formula; space group; system; method; remark; calculated VBM–CBM gap [eV]; lab value
Lu2BiAsO8; C2; -; HSE06; -; 3.10; -
BaAu2Si2; Fmmm; -; optB88-vdW; -; 0.00; -
LuAlSi; I41md; on the lattice of YAlSi; vdW-DF-cx; -; 0.00; -
BaSrAlNbO6; F-43m; -; HSE06; -; 4.46; -
SiO2 (silica); C2; uniaxially strained by +0.75% along [100]; r²SCAN+D4; -; 6.51; unstrained SiO2 (amorphous, fused silica): band gap 9.0 eV (298 K)
PtS2; R-3m; -2.4% biaxial strain in the (0001) plane; r²SCAN+D3(BJ); -; 1.07; unstrained PtS2 (P-3m1): band gap 0.95 eV (layer-type structure)
TiRhCuGa; F-43m; (111) in-plane biaxial strain of +2.4%; rMS-RPBEl; -; 0.00; -
HfCoNiSi3; R3m; at 6 GPa; r²SCAN+rVV10; -; 0.00; -
ScIn2AlN4; Cmmm; uniaxially strained by -1% along [001]; DD-RSH-CAM; -; 2.19; -
CdMn2SnO6; R3; -; B1WC; -; 1.72; -
Sr3BiBr3; Pm-3m; -; DD-r²SCANH; -; 2.83; -
AuAg2; C2/m; (001) in-plane biaxial strain of -2.25%; PBEsol; -; 0.00; -
HfAs2O6F2; P-3m1; -; DD-RSH-CAM; -; 8.77; -
PbWO3; Pm-3m; -; r²SCAN; -; 0.00; -
YRuIr; Imma; ε_biax = +3% in the (001) plane, all other strains zero; r²SCAN+SOC; -; 0.00; -
Si13C; I-4m2; -; PBEsol; -; 0.00; -
Nb2SnS6; P-3m1; -; LAK; -; 0.00; -
Mg4Cd2TeSe5; P1; uniaxially strained by +1% along [001]; r²SCAN; -; 2.22; -
Ti2Sn3S10; P-3m1; -; rVV10; -; 0.38; -
TaVGa; Imma; (100) in-plane biaxial strain of -1%; r²SCAN-L; -; 0.00; -
C4N6; Cmce; at 2 GPa; HSE06+D3(BJ); -; 2.89; -
Rh4Fe; I4/m; -; PBEsol+SOC; not the ground state; 0.00; -
Zr3NbZn2; P4/mmm; -; r²SCAN-L; -; 0.00; -
CaMg2Sb2; P-3m1; at 4 GPa; HSE06@PBE; -; 1.15; -
TaNb5N6; P-62m; -; HSE06; -; 0.00; -
BaLaNO; R3m; -; HSE06; -; 1.93; -
CaPtPb2O6; Cmmm; +4.5% uniaxial strain along [100], other dimensions held; WC; -; 0.00; -
Sb2O2Se; P21/m; -; DD-RSH-CAM; -; 2.91; -
YSc2InN4; Pmm2; -; SCAN0; -; 2.84; -
CoGe2 (cobalt digermanide); Cmce; under +1.8% shear between [001] and [100]; r²SCAN; -; 0.00; unstrained CoGe2 (phase not stated): band gap 0 eV (metallic, no gap)
cubic boron nitride; -; (111) in-plane biaxial strain of -1%; HSE06; -; 5.91; unstrained BN (cubic, F-43m): band gap 6.17 eV (single crystal, indirect, estimated from luminescence, cathodoluminescence)
GeNb3C3Sn; Pmm2; ε_biax = +1.5% in the (001) plane, all other strains zero; r²SCAN-L; -; 0.00; -